Compound, System, Functional, Remark, Result
gaseous HfCpCl2, name: dichloro(cyclopentadienyl)hafnium, CCSD(T)//ωB97X-D3(BJ), not checked against measurements; a ground state's spin is unsure, EA_adiab 0.85 eV; anion vertical detachment energy 0.98 eV
gaseous TiCl(NMe2)2, name: chlorobis(dimethylamido)titanium, PBE0-D3(BJ)//ωB97X-D3(BJ), not checked against measurements; a ground state's spin is unsure, EA_adiab 0.58 eV; anion vertical detachment energy 1.00 eV
gaseous SiHClBrI, name: bromochloroiodosilane, r2SCAN-D4//ωB97X-D3(BJ), not checked against measurements, EA_adiab 1.29 eV; anion vertical detachment energy 2.70 eV
gaseous TiCpH, name: (cyclopentadienyl)hydridotitanium, PBE0-D3(BJ)//ωB97X-D3(BJ), not checked against measurements; a ground state's spin is unsure; more diffuse functions might bind the anion more, EA_adiab 0.36 eV; anion vertical detachment energy 0.37 eV
gaseous ZnH(NiPr2), name: (diisopropylamido)hydridozinc, PBE0-D3(BJ)//ωB97X-D3(BJ), not checked against measurements; the ion is at best metastable, EA_adiab -0.30 eV; anion vertical detachment energy 0.72 eV
gaseous Ru(C6H6)(C4H6), name: (benzene)(butadiene)ruthenium, PBE0-D3(BJ)//ωB97X-D3(BJ), not checked against measurements; the ion is at best metastable, EA_adiab -0.54 eV; anion vertical detachment energy 0.29 eV
gaseous Zn(OH)(Me-amd), "name: (N,N'-dimethylacetamidinato)(hydroxo)zinc", ωB97M-V//ωB97X-D3(BJ), not checked against measurements; the ion is at best metastable; a dipole-bound anion wouldn't show in this basis, EA_adiab -0.28 eV
gaseous VS, name: vanadium monosulfide, PBE0-D3(BJ)//ωB97X-D3(BJ), not checked against measurements; a ground state's spin is unsure, EA_adiab 1.18 eV; anion vertical detachment energy 1.22 eV
gaseous [AlMe2Cl]2, name: chlorodimethylaluminium dimer, B2GP-PLYP-D3(BJ)//ωB97X-D3(BJ), not checked against measurements, AEA (anion rearranges) 0.50 eV; vertical detachment energy of the rearranged anion 3.29 eV
gaseous B(allyl)Me2, name: (allyl)dimethylborane, CCSD(T)//ωB97X-D3(BJ), not checked against measurements; the ion is at best metastable, EA_adiab -0.66 eV; anion vertical detachment energy 1.31 eV
gaseous Cr(CO)6, name: hexacarbonylchromium, PBE0-D3(BJ)//ωB97X-D3(BJ), not checked against measurements, EA_adiab 0.58 eV; anion vertical detachment energy 1.84 eV
gaseous Ni(CO)(CNMe), name: carbonyl(methyl isocyanide)nickel, CCSD(T)//ωB97X-D3(BJ), not checked against measurements; spin-contaminated, EA_adiab 0.14 eV; anion vertical detachment energy 0.67 eV
gaseous H3PO4, name: phosphoric acid, PBE0-D3(BJ)//ωB97X-D3(BJ), not checked against measurements; the ion is at best metastable, EA_adiab 0.09 eV; anion vertical detachment energy 0.61 eV
gaseous TeF5, name: tellurium pentafluoride, PBE0-D3(BJ)//ωB97X-D3(BJ), this method's mean absolute error is over its lab check's limit, EA_adiab 5.14 eV
gaseous Hf(OMe)4(PH3), name: tetramethoxo(phosphine)hafnium, PBE0-D3(BJ)//ωB97X-D3(BJ), not checked against measurements; the ion is at best metastable, EA_adiab -0.32 eV; anion vertical detachment energy 0.89 eV
gaseous Se(iPr)2, name: diisopropylselenium, ωB97M-V//ωB97X-D3(BJ), not checked against measurements; the ion is at best metastable, adiabatic electron affinity EA_ad (anion fragments into a weakly bound complex) -0.45 eV
gaseous SiMeEt, name: ethyl(methyl)silicon, B2GP-PLYP-D3(BJ)//ωB97X-D3(BJ), -, EA_adiab 0.46 eV
gaseous ZnMe(OEt), name: ethoxo(methyl)zinc, r2SCAN-D4//ωB97X-D3(BJ), not checked against measurements; the ion is at best metastable, EA_adiab -0.04 eV; anion vertical detachment energy 0.85 eV
gaseous AsH2(OH), name: hydroxyarsine, r2SCAN-D4//ωB97X-D3(BJ), not checked against measurements; more diffuse functions might bind the anion more; the ion is at best metastable, EA_adiab -0.23 eV; anion vertical detachment energy 0.30 eV
gaseous CrOCl4, name: tetrachlorooxochromium, PBE0-D3(BJ)//ωB97X-D3(BJ), not checked against measurements, EA_adiab 5.08 eV; anion vertical detachment energy 5.24 eV
gaseous SiHMe2, name: hydridodimethylsilicon, ωB97M-V//ωB97X-D3(BJ), -, EA_adiab 1.00 eV
gaseous TiClBr, name: bromochlorotitanium, B2GP-PLYP-D3(BJ)//ωB97X-D3(BJ), not checked against measurements; a ground state's spin is unsure; the ion may have a lower form, EA_adiab 1.27 eV; anion vertical detachment energy 1.47 eV
gaseous Si(nPr)F3, name: trifluoro(propyl)silane, r2SCAN-D4//ωB97X-D3(BJ), this method's mean absolute error is over its lab check's limit; the ion is at best metastable; a dipole-bound anion wouldn't show in this basis, EA_adiab -0.73 eV
gaseous IrCl3(NH2), name: amidotrichloroiridium, ωB97M-V//ωB97X-D3(BJ), not checked against measurements; a ground state's spin is unsure, EA_adiab 3.97 eV; anion vertical detachment energy 4.19 eV
gaseous MoCl4(NHMe2), name: tetrachloro(dimethylamine)molybdenum, ωB97M-V//ωB97X-D3(BJ), not checked against measurements, EA_adiab 2.84 eV
gaseous SiMe2F, name: fluorodimethylsilicon, CCSD(T)//ωB97X-D3(BJ), -, EA_adiab 1.18 eV
gaseous SnCl(NH3), name: amminechlorotin, ωB97M-V//ωB97X-D3(BJ), not checked against measurements, adiabatic electron affinity EA_ad (anion fragments into a weakly bound complex) 0.88 eV
gaseous GeH2MeCl, name: chloro(methyl)germane, PBE0-D3(BJ)//ωB97X-D3(BJ), not checked against measurements; the ion is at best metastable; a dipole-bound anion wouldn't show in this basis, EA_adiab 0.00 eV
gaseous MoCl2(NCMe), name: (acetonitrile)dichloromolybdenum, PBE0-D3(BJ)//ωB97X-D3(BJ), not checked against measurements; a ground state's spin is unsure, EA_adiab 1.68 eV; anion vertical detachment energy 2.38 eV
gaseous HfCl2(NiPr2), name: dichloro(diisopropylamido)hafnium, ωB97M-V//ωB97X-D3(BJ), not checked against measurements, EA_adiab 0.82 eV
gaseous CoCl(PMe3), name: chloro(trimethylphosphine)cobalt, ωB97M-V//ωB97X-D3(BJ), not checked against measurements; a ground state's spin is unsure, EA_adiab 0.29 eV
gaseous MnBr(CO)2, name: bromodicarbonylmanganese, PBE0-D3(BJ)//ωB97X-D3(BJ), not checked against measurements; a ground state's spin is unsure, EA_adiab 1.81 eV; anion vertical detachment energy 2.29 eV